Computed values

hydroxylated monoclinic HfO2(001), with 7.6 bridging OH per nm², then modified (added HCl: 0.9 per nm²), recoil ejection of Cl from the surface, outermost Cl atom with 1 Cl-Hf bond to the surface, 6.365 eV recoil along the outward surface normal, 1.06 nm² cell, 0 K, single trajectory / r²SCAN molecular dynamics / outward normal displacement of Cl at t = 8.8 fs: 0.51 Å / outward normal displacement of Cl at t = 17.8 fs: 1.00 Å / outward normal displacement of Cl at t = 28.3 fs: 1.54 Å / outward normal displacement of Cl at t = 38.8 fs: 2.03 Å / outward normal displacement of Cl at t = 50.8 fs: 2.56 Å